Computed values

Within PBEsol, interstitial H in zinc-blende silicon carbide (charge state -1) is found to have a diagonal element of the isotropic on-site force-constant matrix of H of 6.6 eV/Å².

Li replacing In in cubic indium(III) oxide (In site with O coordination number 6 and average bond distance 2.19 Å, supercell moment 1 μB for charge -1, 0 μB for charge -2) was studied in r2SCAN (remark: one charge is never the lowest (negative U); this method missed its lab check), where its double acceptor level (-/2-) above E$_v$ equals 0.77 eV and its double acceptor level (-/2-) below E$_c$ equals 0.90 eV.

Within HSE06 on r²SCAN geometries, an O atom (bonded to 2 In and 1 Ga; 2.73 Å from the defect) at an O vacancy holding one H (charge +1; as H on metal; the missing O was bonded to 1 In and 2 Ga; nearest metals Ga at 1.5 Å, Ga at 2.0 Å, In at 2.5 Å, In at 3.2 Å and Ga at 3.6 Å) in amorphous InGaZnO4 (cooled at 3 K/ps) (remark: such values missed their lab check; a learned potential made the glass; includes a lasting rearrangement of the glass) is found to have a NQCC C_Q for ¹⁷O of 5.50 MHz.

a-In-Ga-O (In:Ga = 1:2) containing an O_i defect (charge 0, as a peroxide ion, with O bonded to Ga at 1.95 Å, In at 2.18 Å, and O bonded to In at 2.14 Å, In at 2.15 Å) was studied in r2SCAN (remark: a learned potential made the glass), where its bond length d(O-O) equals 1.469 Å, its highest harmonic wavenumber of the defect with the host atoms frozen equals 894 cm⁻¹ and its average partial charge of that oxygen from Bader analysis equals -0.69 e.

a freestanding anatase-phase (I41/amd) TiO$_2$ nanosheet with (101) faces and 4 cation layers (2 by 1 cell, each surface having taken up 2 H$_2$O for every 39 Å²) was studied in r²SCAN+rVV10 (remark: not checked against measurements), where its effective co-ordination number of cation layer 1, counting inwards from each face and averaging the two equals 5.4 and its effective co-ordination number of cation layer 2, counting inwards from each face and averaging the two equals 5.9.

oxygen interstitial (O_i) in a-In-Ga-Zn-O with In:Ga:Zn = 2:1:1 (site forming a peroxide O–O dimer in charge state 0, first O bound to In (2.12 Å) and In (2.22 Å), second to Zn (2.01 Å) and In (2.16 Å)) was studied in HISS (remark: a learned potential made the glass; not checked against measurements, and a related check on crystals missed; one site in one model), where its transition level (0/2-) below E$_c$ equals 0.86 eV and its transition level (0/2-) above E$_v$ equals 2.31 eV.

MoO2Cl2 adsorbed on a full inhibitor layer of bis(dimethylamino)dimethylsilane (bound by SiMe2(NMe2)2 + H* → SiC4H12N* + C2H7N; 2.3 per nm²), less one molecule per cell, on hydroxylated monoclinic ZrO2(-111), with 4.5 bridging OH per nm² (1.33 nm² cell) was studied in transition-state theory on r²SCAN+rVV10 (remark: not checked against measurements; with estimated vibrations), where its activation energy of non-dissociative desorption at 400 °C (Arrhenius) equals 2.76 eV, its log10 of the desorption prefactor of the molecularly adsorbed species in s⁻¹ at 400 °C equals 18.7, its log10 of the molecular desorption rate constant in s⁻¹ at 250 °C equals -7.9, its log10 of the molecular desorption rate constant in s⁻¹ at 400 °C equals -2.0 and its log10 of the molecular desorption rate constant in s⁻¹ at 550 °C equals 1.8.

A C atom (bonded to 3 H and Si; C-Si 1.90 Å) of intact adsorbed SiMe4 on Ir(111) slab with a p(2×2) array of O adatoms in threefold fcc positions (¼ monolayer) (coverage 0.98 × 10¹⁴ cm⁻²) was studied in r²SCAN+rVV10, where its distance from C to its nearest bonded H neighbour equals 1.09 Å, its maximum C–H bond length equals 1.13 Å and its perpendicular height above the outermost heavy atom of the adsorbate-free substrate equals 1.4 Å.

an O vacancy near the interface of amorphous Al2O3 on amorphous InGaZn4O7 (1.4 Å into the amorphous InGaZn4O7 from interface 2, total charge 0, reaction: the O vacancy + H2 → 2 H on its cations) was studied in HISS + transition-state theory with a kT/h prefactor (remark: one path at one site in one model; not checked against measurements), where its log10 of the ZPE-corrected reverse rate constant in s⁻¹ at 125 °C equals -5.6 and its log10 of the ZPE-corrected reverse rate constant in s⁻¹ at 400 °C equals 2.2.

In on Si's site next to interstitial C in diamond cubic Si [Fd-3m] (charge 0, spin 1/2, about Cs symmetry, nucleus: Si with 4 Si at 2.32 to 2.36 Å, 3.36 Å from the atom with the most spin, mean of 2 alike) was studied in HSE06 (remark: sensitive to the k-mesh; the isotropic part lacks core polarization), where its ²⁹Si A-tensor principal component of least magnitude equals -38.0 MHz, its intermediate-magnitude principal value of the ²⁹Si hyperfine tensor equals -38.6 MHz and its ²⁹Si HF tensor principal value A$_{ii}$ (largest in magnitude) equals -55.9 MHz.

Si at the coincidence interface of Mo(110) with bcc Ta(110) (most stable site, one solute atom per 0.63 nm², matched at 9:8 surface cells, rotated by 19.5°, Ta strained by 1.1% and 1.1%) was studied in r2SCAN (remark: an idealized interface, with no sites tried inside the Ta; an atom of the conductor has entered the other material), where its minimum Si-Mo distance from the solute equals 2.53 Å, its minimum Si-Ta distance from the solute equals 2.60 Å, its Bader charge on the Si solute atom equals -1.02 e and its Voronoi atomic volume of segregated Si equals 14.9 Å^3.

Within B2GP-PLYP-D3(BJ)//ωB97X-D3(BJ), the gas-phase electron–GeBr$_2$I collision process yielding the GeBr$_2$⁺ fragment ion, a neutral I atom and 2 free electrons (remark: not checked against measurements) is found to have a minimum energy thermochemically required for the reaction at 0 K of 10.51 eV.

F replacing As in cubic aluminum arsenide (q = +2, F relaxed off-site, no electron–phonon scattering) was studied in HSE06 (partly with r²SCAN force constants) + T-matrix and Boltzmann transport (remark: the same calculation in r2SCAN missed its lab check on dopants that give free carriers; the defect's scattering is probably a little low), where its 300 K lattice thermal conductivity at a defect density of 1E17 cm-3 equals 99.5 W/(m K), its k$_L$ (300 K, defect conc. 1e18 cm⁻³) equals 94.4 W/(m K), its 300 K lattice thermal conductivity at a defect density of 1E19 cm-3 equals 66.5 W/(m K), its lattice thermal conductivity κ$_L$ (300 K, 1e20 defects/cm³) equals 25.9 W/(m K) and its phonon heat conductivity for 1 × 10²¹ defects per cubic centimeter at 300 K equals 8.43 W/(m K).

Interstitial Zn in zinc-blende GaP [F-43m] (charge +2) was studied in r2SCAN, where its diagonal element of the isotropic on-site force-constant matrix of Zn equals 5.6 eV/Å².

Interstitial Zn in α-germanium was studied in HSE06, where its minimum Zn–Ge interatomic distance in charge state +2 equals 2.53 Å.

Within r²SCAN+SOC + Boltzmann transport with a constant relaxation time, half-Heusler BiAuCa (geometry optimized at the r²SCAN level) (remark: the same calculation in r2SCAN missed its lab check on Hall coefficients for a constant mean free path; without dispersion, so weakly bound layers or chains may lie too far apart) is found to have an ordinary R$_H$ (295 K, B → 0) of -77.8 ×10⁻¹⁰ m³/C.